First-principles data

When GaIn$_5$As$_2$P$_4$ (C2, #5) is calculated with PET-OMAD-S (machine-learned potential), the average volume per atom is 25 Å3/atom.

When Cd3Be2SSe4 (R3m) is calculated with HSE06 hybrid DFT, the calculated band gap E$_g$ is 1.9 eV.

We ran optB88-vdW on SnNi$_2$La$_2$ (Immm, #71) (lattice fixed to that of La$_2$Pd$_2$Sn) and found that its mean density of states in a window of roughly ±0.2 eV centred on E$_F$ is 0.577 states/eV per atom.

When CoNiO$_2$ (R$\bar{3}$m, #166) is calculated with optB88-vdW, the calculated band gap E$_g$ is 0.0 eV.